DFT results

pristine Mo(110) compared to a-SiO2 with a surface OH density of 4.1 per nm², initial uptake of MoCl5 after the inhibitor pivalic acid (100 Pa; a layer with a one-molecule gap in each cell wherever it stays), precursor at 10 Pa by transition-state theory on optB88-vdW//r²SCAN+rVV10 (no better than guessing on published processes) (remark: r2SCAN+rVV10 missed its lab check on sticking probabilities; first steps on ideal surfaces, not a film's selectivity; one patch of a glass that a learned potential made; the slab has a lower form; this approach missed its lab check on selectivity) → log10[uptake rate on Mo(110) / uptake rate on SiO2] at 250 °C 3.2